Simulation summary

Calculations on TiZnIn in P63/mmc with r²SCAN yield a volume of 18 Å³ per atom. Calculations on tetragonal TiMn2Fe5 in I4/mmm, No. 139 (5 GPa) with MACE-MPA-0 (machine-learned potential) yield a volume of 11 Å³ per atom. Calculations on trigonal Nb2Ti4Mo3 in P-3m1, No. 164 with SevenNet-0 (machine-learned potential) (remark: doubtful: it relaxed to a cell whose proportions differ from the given one's by over 8%) yield a volume of 17 Å³ per atom. Calculations on trigonal TaRuAgO6 in P312, No. 149 with GGA-PBEsol yield a volume of 12 Å³ per atom.